Calculated properties

crystal & space group & case & method & remark & result \\
\hline
Cd2Hg2Mg5ZnSe10 & Pm & - & vdW-DF3-opt2 & doubtful: it includes the strain energy of another functional's geometry & E$_{mix}$ (ref. CdHgZn$_{3}$Se$_{5}$ and CdHgMg$_{3}$Se$_{5}$, both R3m) 3.927 meV atom⁻¹ \\
MnRhCoSi (110) & No. 216 & 6.1 Å thin film & GGA-PBEsol & - & electron work function 4.8 eV \\
Rh$_{4}$PtGa$_{5}$ (110) & No. 123 & 8.3 Å thin film & HSE & - & density of states within about 0.2 eV of the Fermi energy 0.305 states/eV per atom \\
Si$_{3}$C$_{4}$ & No. 44 & - & LDA & - & density of states within about 0.4 eV of the Fermi energy 0.109 states/eV per atom \\